Simulation summary

A neutral vacancy in trigonal tellurium [P3221] (27-atom host supercell, chemical potentials taken from the elemental phases) was studied in SevenNet-l3i5+D3(BJ) (machine-learned potential) (remark: doubtful: it relaxed to a cell whose proportions differ from the given one's by over 8%), where its E_f equals 0.4 eV. Experimentally, Te (P3121) has a vacancy formation energy of 0.8 eV (single crystal, approximate, from quenched-in acceptor concentration attributed to vacancies, quenching).